DFT results

NiCuS$_4$ (space group C2/c), ultrathin sheet, 1-layer-thick film by HISS (remark: doubtful: the k-points may have missed a band edge, or a crossing of bands) → IP 5.70 eV
ScIn$_4$N$_5$ (100) surface (space group I4/m), slab thickness = 14.6 Å by r²SCAN → IP 4.44 eV
BeZn$_3$Te$_4$ (100) surface (space group I$\bar{4}$2m), slab thickness = 14.9 Å by r²SCAN → IP 5.68 eV
GeSb$_2$Te$_4$ (space group Pbam), ultrathin sheet, 2-layer stack by r2SCAN+rVV10 → IP 4.37 eV
scheelite GdVO$_4$ (001) surface, slab thickness = 5.6 Å by HSE → IP 8.26 eV
Pb5CdSe6 (space group C2/m), (010) surface, 12.8 Å film by r²SCAN → IP 4.83 eV
Ba$_2$GaSnAs (010) surface (space group P2$_1$/m), slab thickness = 4.6 Å by HSE → IP 3.65 eV
InAlS$_2$ (100) surface (space group I4/mcm), slab thickness = 7.8 Å by HSE → IP 5.35 eV
Ge$_3$Si$_2$C (11$\bar{2}$0) surface (space group P3m1), slab thickness = 9.3 Å by BEEF-vdW → IP 4.75 eV
BiIn$_2$SbTe$_6$, ultrathin sheet by LDA (remark: doubtful) → IP 5.25 eV
Ba$_5$Bi$_2$O$_2$ (110) surface (space group C2/m), slab thickness = 10.3 Å by r2SCAN+D3(BJ)-ATM → IP 3.35 eV
LaRhAsF (101) surface (space group P4/nmm), slab thickness = 7.3 Å by HSE12s → IP 3.16 eV